## YSc3In4O12 (space group R3)
GGA-PBE results
volume: 12.9 Å³ per atom

## YNi2B2C (space group I4/mmm), (100) surface, 7.1 Å film
PET-OMat-S (machine-learned potential) results
surface energy: 2.04 J/m²

## ordered In$_{0.2}$Al$_{0.2}$Ga$_{0.6}$N (space group No. 10)
MACE-MPA-0+D3(BJ) (machine-learned potential) results
volume: 9.9 Å³ per atom

## wolframite InTaO4 (space group P2/c), (001) surface, 5.2 Å film
r2SCAN meta-GGA results
mean distance to the nearest neighbour: 1.905 Å
distance between the film's outermost nuclei: 4.275 Å
shortest distance between two atoms: 1.812 Å

## (11$\bar{2}$0)-oriented ordered MgS$_{0.5}$Se$_{0.5}$ surface (space group No. 156), 6.2 Å thick film
HSE06@PBE results
electron affinity: 2.89 eV

## Al$_{4}$BAs$_{5}$ (space group No. 8), neutral arsenic vacancy (V$_{\mathrm{As}}$) (site 3 of 5), 30 atoms per supercell, pure elements as reference
MACE-MPA-0 (machine-learned potential) results
formation energy: 2.92 eV

## GeSb$_{2}$SeTe$_{3}$ (space group No. 160), sheet, 2-layer slab
DFT-LDA results
cleavage energy: 0.39 J/m²

## Pb6S3Se2Te (space group C2/m)
PET-MAD-S 1.6 (machine-learned potential) results
lowest optical phonon at the zone centre (negative if imaginary): 30.90 cm⁻¹